{"compound": "tetragonal Y2SbAs", "space_group": "#123", "method": "DFT (PBEsol)", "calculated bandgap [eV]": 0.0}
{"compound": "tetragonal Y2O2Te", "space_group": "#139", "system": "uniaxially strained by +1.6% along [100], zero transverse strain", "method": "SCAN0", "calculated bandgap [eV]": 2.5}
{"compound": "hexagonal LaAuSn", "space_group": "#186", "system": "(0001)-plane biaxial strain: +1%", "method": "hybrid DFT (HSE06)", "calculated bandgap [eV]": 0.0}
{"compound": "tetragonal RhIr2", "space_group": "#139", "method": "DFT (r2SCAN)", "calculated bandgap [eV]": 0.0}
{"compound": "trigonal Mg2Zn6S5Se3", "space_group": "#156", "method": "RS-DDH", "calculated bandgap [eV]": 3.1}
{"compound": "tetragonal Ga4C2SSe", "space_group": "#82", "method": "DFT (LDA)", "calculated bandgap [eV]": 1.3}
{"compound": "half-Heusler TiPtGe", "space_group": "F-43m", "system": "-0.8% biaxial strain in the (001) plane", "method": "GW (G0W0@PBE)", "calculated bandgap [eV]": 1.3}
{"compound": "Ca2In3GaTe8", "space_group": "Pm", "method": "BLYP", "calculated bandgap [eV]": 0.8}
{"compound": "rhombohedral Sc2GeS", "space_group": "#166", "system": "with the lattice vectors of Sc2SiS", "method": "hybrid DFT (HSE06)", "calculated bandgap [eV]": 0.0}
{"compound": "rhombohedral LaLiSTe", "space_group": "#166", "method": "TASK", "calculated bandgap [eV]": 3.2}
{"compound": "orthorhombic Sc3InN4", "space_group": "#47", "system": "(010)-plane biaxial strain: -2.4%", "method": "AM05", "calculated bandgap [eV]": 0.6}
{"compound": "zinc-blende ScN", "space_group": "#216", "method": "DD-r²SCANH", "calculated bandgap [eV]": 4.0, "experiment": "ScN (Fm-3m): band gap 0.9 eV"}
{"compound": "tetragonal SnF4", "space_group": "#109", "method": "HSEsol+SOC", "calculated bandgap [eV]": 5.3}
{"compound": "monoclinic Hf3TiS8", "space_group": "#12", "method": "DD-RSH-CAM", "calculated bandgap [eV]": 0.9}
{"compound": "In2Ga2TeS5", "space_group": "Cm", "method": "r²SCAN+rVV10", "calculated bandgap [eV]": 1.4}
{"compound": "LiZnAs", "space_group": "Cmc21", "method": "hybrid DFT (HSE06)", "calculated bandgap [eV]": 1.3, "experiment": "LiZnAs (F-43m): band gap 1.51 eV"}
{"compound": "Mg2Cd2SeS3", "space_group": "Pmm2", "method": "DFT (PBEsol)", "calculated bandgap [eV]": 0.8}
{"compound": "orthorhombic ZnLa2", "space_group": "#63", "method": "HSEsol", "calculated bandgap [eV]": 0.0}
{"compound": "trigonal SbGa3N2As2", "space_group": "#156", "method": "hybrid DFT (HSE06)", "calculated bandgap [eV]": 0.0}
{"compound": "Mg2BeHgZn2Te6", "space_group": "C2", "method": "HSE12s", "calculated bandgap [eV]": 2.2}
{"compound": "trigonal TiWS2Te2", "space_group": "#156", "method": "vdW-DF2", "calculated bandgap [eV]": 0.0}
{"compound": "rhombohedral Nb2Co3Cu", "space_group": "#166", "method": "HSEsol", "calculated bandgap [eV]": 0.0}
{"compound": "hexagonal Sc3ZnAl3Ge2", "space_group": "#189", "method": "hybrid DFT (HSE06)", "calculated bandgap [eV]": 0.0}
{"compound": "rhombohedral CsLaTl2I6", "space_group": "#146", "system": "with the lattice vectors of RbLaTl2I6", "method": "revM06", "remark": "doubtful: it relaxed to a cell whose proportions differ from the given one's by over 8%", "calculated bandgap [eV]": 5.5}